With revTPSS, we obtain for Y4Pd4AlBi (space group P4/m) a density of states within about 0.2 eV of the Fermi energy of 0.573 states/eV per atom.

Calculations on PbSnSeTe (space group P4/mmm) (+3.6% biaxial strain in the (001) plane) with r²SCAN yield a total energy per atom referenced to zero strain of 28.44 meV atom⁻¹ and an average in-plane stress (tensile positive) of 3.705 GPa.

Calculations on tin selenide (space group Pm-3m) with PBE yield a computed VBM–CBM gap of 0.0 eV. Experiment gives SnSe (orthorhombic distorted rock salt) a band gap of 0.9 eV (300 K, indirect).

With LDA, we obtain for ScGe2SbTe5 (space group P3m1) (at 1 GPa) a computed VBM–CBM gap of 0.4 eV.

Calculations on In2ZnSnO4 (space group P-3m1) with MACE-MPA-0 (machine-learned potential) (remark: doubtful: it relaxed to a cell whose proportions differ from the given one's by over 8%; without LO-TO splitting) yield a top zone-centre optical mode of 554 cm-1.

With GFN1-xTB (tight binding), we obtain for InGaAlP3 (space group P3m1) a volume per atom of 23 A^3/atom.

With PBE, we obtain for In3Na5O4 (space group P2) a density of states within about 0.4 eV of the Fermi energy of 0.137 states/eV per atom.

With GW (G0W0@PBE), we obtain for rock-salt barium telluride (under uniaxial strain of -2.4% in the [001] direction) a computed VBM–CBM gap of 2.5 eV.

Calculations on ScPb2TaO6 (space group Pmm2) ((001) biaxial strain, ε = +1%) with HSE06 yield a computed Eg^dir of 3.821 eV.

Calculations on CdInGaO4 (space group Imma) (-2.25% biaxial strain in the (100) plane, other dimensions held) with SevenNet-0 (machine-learned potential) yield a total energy per atom referenced to zero strain of 15.00 meV atom⁻¹ and an average in-plane stress (tensile positive) of -8.583 GPa.

With PET-OMat-S (machine-learned potential), we obtain for Pt4C (space group Pm-3m) a volume per atom of 14 A^3/atom.

With PBEsol, we obtain for MnNi (space group R-3m) (remark: not the ground state; doubtful) a crystal density of 9.176 g/cc, a ⟨dNN⟩ of 2.421 Å, a unit-cell parameter a of 2.421 Å, a c lattice constant of 12.15 Å and an average distance from the Mn site to its 12 nearest neighbors of 2.441 Å.

Calculations on MnFePtNi5 (space group P4/mmm) (-1.5% biaxial strain parallel to (100), zero out-of-plane strain) with MACE-MPA-0 (machine-learned potential) yield a total energy per atom referenced to zero strain of 7.828 meV atom⁻¹ and an average in-plane stress (tensile positive) of -7.323 GPa.

Calculations on L12-ordered CuAu3 with PET-OMat-S (machine-learned potential) yield a vL (polycrystal) of 3.207 km/s, an aggregate shear-wave velocity VS of 1.195 km/s and a Debye temperature ΘD from the average sound velocity of 158.7 K.

With PET-MAD-S 1.6+D3(BJ) (machine-learned potential), we obtain for PbZn5S3Se3 (space group Cm) a formation energy of -0.8 eV/atom.

Calculations on TiCoNi2Al2 (space group Amm2) (at 4 GPa) with r²SCAN yield a volume per atom of 12 A^3/atom.

Calculations on Ge7SeTe6 (space group R3) with PBEsol yield a lowest optical-branch frequency at the BZ center (negative for an imaginary mode) of 64.99 cm-1.

Calculations on ordered Sn0.125Ge0.125Si0.75 (space group Amm2) (under uniaxial strain of -1.6% in the [010] direction) with r²SCAN yield a volume per atom of 22 A^3/atom.

With PBE+D3(BJ), we obtain for ordered AlTe0.5Se0.25S0.25 (space group P3m1) (+1.6% biaxial strain parallel to (0001), zero out-of-plane strain) a ⟨dNN⟩ of 2.533 Å, a shortest Se–neighbor distance in the first coordination shell of 2.510 Å and a maximum distance from Se to its first-shell neighbors of 2.510 Å.

With PBE, we obtain for TiMn2Bi (space group I4/mcm) a magnetization M of 1.3 Bohr magnetons per atom.

Calculations on a two-dimensional crystal of GeSb2SeTe3 (+2% uniaxial strain along the shortest lattice vector, other dimensions fixed) with PBE yield an electron effective mass m* of 0.11 mₑ.

With vdW-DF-cx, we obtain for Pb2FeCoO6 (space group Fm-3m) (external pressure of 4 GPa) a magnetization M of 0.5 Bohr magnetons per atom.

Calculations on Bi2CoAlO6 (space group R3) with MACE-MPA-0 (machine-learned potential) (remark: without LO-TO splitting) yield a top zone-centre optical mode of 555 cm-1.

Calculations on Na3H6TaO7 (space group R3) with MACE-MPA-0 (machine-learned potential) (remark: without LO-TO splitting) yield a top zone-centre optical mode of 3177 cm-1.

With r²SCAN, we obtain for ordered CdSe0.25Te0.75 (space group Cm) ((100) biaxial strain, ε = +2.4%) a unit-cell parameter a of 16.73 Å, a b of 4.675 Å, a c lattice constant of 8.078 Å, a crystal density of 5.468 g/cc, a ⟨dNN⟩ of 2.776 Å and a shortest Te–neighbor distance in the first coordination shell of 2.824 Å.

Calculations on cubic perovskite rubidium copper trifluoride (constrained to the RbMnF3 lattice) with PBEsol yield a density of states within about 0.4 eV of the Fermi energy of 0.388 states/eV per atom.

Calculations on ordered Sn0.25Ge0.375Si0.375 (space group Cm) (under uniaxial strain of +2.4% in the [100] direction) with PBEsol yield a density of states within about 0.4 eV of the Fermi energy of 0.075 states/eV per atom, a total energy per atom referenced to zero strain of 5.284 meV atom⁻¹ and a uniaxial normal stress (compression negative) of 2.822 GPa.

With PBEsol, we obtain for LuAgZnP2 (space group P3m1) a volume per atom of 18 A^3/atom.

Calculations on cubic lanthanum trihydride (under uniaxial strain of -1% in the [110] direction) with PBE (remark: doubtful) yield a lowest optical-branch frequency at the BZ center (negative for an imaginary mode) of 239.2 cm-1.

With PBE, we obtain for Ba3HfZr2O9 (space group P4/mmm) a volume per atom of 15 A^3/atom.

With SevenNet-l3i5 (machine-learned potential), we obtain for Th2Al (space group I4/mcm) a formation energy of -0.2 eV/atom.

Calculations on Fe4GaS8 (space group F-43m) with PBE (remark: not the ground state) yield a formation energy of -0.4 eV/atom.